When TiCuAu [I4mm] is calculated with r2SCAN, the formation energy is -0.32 eV/atom.